Calculated properties

We ran rev-vdW-DF2//r2SCAN+rVV10 on the reaction RuCp2 → C10H9Ru* + H* (by C-H scission, and then H2O leaves to the gas, taking the surface's OH with it; RuCp2 = bis(cyclopentadienyl)ruthenium) on wurtzite CoO(0001) with 5.7 bridging OH per nm² (a model of cobalt's native oxide) (1.40 nm² cell) (remark: not checked against measurements; this method nearly closes the oxide's gap) and found that its reaction energy from the separated reactants to the adsorbed products is -0.47 eV, its overall energy change of reaction from isolated reactants to isolated products is 0.35 eV and its desorption energy of the gaseous by-product is 0.82 eV.